First-principles data

Ge2Nb3SiTi3 (P31m), neutral Ti monovacancy (V_Ti), 27-atom cell, from the pure elements by r2SCAN => formation energy 1.77 eV
CN4TiW4 (Amm2), neutral C monovacancy (V_C), 50-atom cell, from the pure elements by MACE-MPA-0 (machine-learned potential) => formation energy 0.92 eV
Al2Ga2LaY (P-3m1), neutral Al monovacancy (V_Al), 24-atom cell, from the pure elements by HSE06 (remark: doubtful: it includes the strain energy of another functional's geometry) => formation energy 1.82 eV
Ta2V3W (R-3m), neutral vanadium on the W site, 24-atom cell, from the pure elements by r2SCAN+D3(BJ)-ATM => formation energy 0.29 eV
CeC3O6H3 (R3m), neutral H vacancy, 26-atom cell, from the pure elements by HSE06 (remark: doubtful: it includes the strain energy of another functional's geometry) => formation energy 2.11 eV
AlAs4BGa2 (R3m), neutral B monovacancy (V_B), 72-atom cell, from the pure elements by HSE06 (remark: doubtful: it includes the strain energy of another functional's geometry) => formation energy 0.98 eV
AgBiTe2 (R-3m), neutral Te monovacancy (V_Te), 28-atom cell, from the pure elements by PBEsol => formation energy 1.57 eV
IrGe2 (Fm-3m), neutral Ge vacancy, 24-atom cell, Ge-rich by LDA (remark: doubtful: it includes the strain energy of another functional's geometry) => formation energy 1.93 eV